Computed values

PBEsol ΔSCF on r2SCAN+rVV10 geometries run on hydroxyl-covered monoclinic HfO₂(001) with a bridging OH density of 7.6 × 10¹⁴ cm⁻², Cl atom (in AlCl2; bonded to Al) of the adsorbed product of the step O-H* + AlCl3 → O-AlCl2* + HCl, coverage 0.95 per nm² (remark: not checked against measurements; the product may have lower forms) finished: EB(Cl 2p3/2) − EB(Cl 2p3/2, Cl bonded to Al in AlCl₃ gas) = -2.89 eV